crystal; case; theory; remark; isotropic hyperfine interaction with the indium-115 nucleus [MHz]; principal ¹¹⁵In hyperfine coupling constant of least magnitude [MHz]; ¹¹⁵In hyperfine coupling tensor principal component (intermediate in magnitude) [MHz]; ¹¹⁵In hyperfine coupling tensor principal component (largest in magnitude) [MHz]
amorphous InGaZnO4; "In atom (neighbours O at 2.11, 2.11, 2.18, 2.24, 2.25 and 2.32 Å; nearest metal Zn at 2.93 Å; 4.83 Å from the defect) at an O vacancy (charge +1; the missing O was bonded to 1 Ga and 2 Zn; nearest metals Ga at 1.7 Å, Zn at 2.1 Å, Zn at 2.4 Å, Ga at 3.2 Å and Ga at 3.4 Å)"; LAK on r²SCAN geometries; "not checked against measurements; a learned potential made the glass; it may ionize in a larger cell; the isotropic part lacks core polarization; this form is never the stable one in HSE06"; 227; 221; 222; 238